Task: estimate the r2SCAN meta-GGA result for CaZn2O3 (space group P3m1).
Answer: density 4.441 g/cc, nearest-neighbor distance averaged over all atoms 2.003 angstrom, lattice constant a 3.371 angstrom, cell length c 8.316 angstrom and mean bond length between the Ca site and its 4 nearest neighbours 2.180 angstrom

Task: estimate the DFT (PBEsol) result for CoAlGe (space group P4/nmm).
Answer: atomic volume 13.9 Å³ per atom

Q: What does DFT (PBEsol) give for ZrSc2Ti3Sn3 (space group Amm2)?
A: The compression modulus is 101 GPa.

Q: What does SevenNet-l3i5 (machine-learned potential) give for Ti2CoCuAl4 (space group R-3m)?
A: The atomic volume is 14.0 Å³ per atom.

Q: What does PBEsol+DMFT give for HfZrV2Se8 (space group P2/m) (at p = 1 GPa)?
A: The maximum long-time d-shell magnetic moment in the paramagnetic phase is 1.021 μ_B, the largest instantaneous d-shell magnetic moment is 2.008 μ_B and the ratio of the quasiparticle effective mass to the band mass is 1.956.

Task: estimate the HSE06 hybrid DFT result for CsLiWO4 (space group I-4).
Answer: theoretical smallest direct gap 6.285 eV

Q: What does DFT (PBEsol) give for Y3PdZn2 (space group P4/mmm) (+2.4% uniaxial deformation along [001])?
A: The atomic volume is 21.5 Å³ per atom.

Task: estimate the r²SCAN+D3(BJ) result for C8O4Se2 (space group Pnnm).
Answer: effective mass of electrons 2.22 mₑ

Q: What does r²SCAN-L give for Al4SnSe8 (space group R3m) (remark: doubtful: it includes the strain energy of another functional's geometry)?
A: The formation energy per atom is -0.78 eV atom⁻¹.

Q: What does N12 give for Cs4Na2SbP (space group P-6m2)?
A: The wavenumber of the lowest-lying optical phonon at the Brillouin zone centre (negative if imaginary) is 15.28 cm^-1.

Q: What does r²SCAN+D3(BJ) give for C18Cl12 (space group C2/c)?
A: The atomic volume is 18.5 Å³ per atom.

Task: estimate the r²SCAN0 result for InAl2BN4 (space group P2/m).
Answer: theoretical energy gap 3.28 eV